DFT results

crystal & symmetry & theory & remark & energy relative to the composition-weighted average of AgBr and AgI in their Fm-3m forms [meV per atom] \\
\hline
Ag4I3Br & Pm-3m & WC & doubtful: it includes the strain energy of another functional's geometry & 4.822 \\